First-principles data

| crystal | symmetry | system | method | remark | result |
|---|---|---|---|---|---|
| YIr$_3$ | No. 12 | neutral H interstitial (H$_{\mathrm{i}}$), 36-atom supercell | BEEF-vdW | - | DOS near E$_F$ (about ±0.4 eV) 0.867 states/eV per atom |
| (11$\bar{2}$0)-oriented InSn surface | No. 187 | film thickness 19.4 Å | optPBE-vdW | doubtful | DOS near E$_F$ (about ±0.2 eV) 0.610 states/eV per atom |
| Cu$_3$P | No. 185 | neutral Cu monovacancy (V$_{\mathrm{Cu}}$) (site 3 of 4), 24-atom supercell | DFT-LDA | - | DOS near E$_F$ (about ±0.4 eV) 0.177 states/eV per atom |
| NaCaLaF$_6$ | No. 143 | neutral F monovacancy (V$_{\mathrm{F}}$) (next to 1 Ca, 8 F, 2 La and 1 Na), supercell size: 27 atoms, reference: pure elements | r²SCAN | - | formation enthalpy 6.83 eV |
| WMo$_2$Cr | No. 123 | - | r²SCAN | doubtful | DOS near E$_F$ (about ±0.2 eV) 0.512 states/eV per atom; mean Fermi speed 4.446 10⁵ m/s |
| Cu4Zn8Sn | C2/m | - | HSE | - | DOS near E$_F$ (about ±0.4 eV) 0.250 states/eV per atom |
| (10$\bar{1}$0)-oriented Ti$_2$AlN surface | No. 194 | film thickness 5.1 Å | MACE-MPA-0 (machine-learned potential) | - | E$_{surf}$ 2.29 J m⁻² |
| TlHCl$_2$ | No. 11 | two-dimensional crystal, 1-layer-thick film | r2SCAN+rVV10 | doubtful | unit-cell parameter b 4.511 Å |